* CoNi<sub>3</sub>Ge<sub>2</sub>Si<sub>2</sub> (Pm): DFT-PBEsol energy of formation -0.47 eV per atom
* In4CdS3 (P2/c): vdW-DF-cx density of states within about 0.4 eV of the Fermi level 0.294 states/eV per atom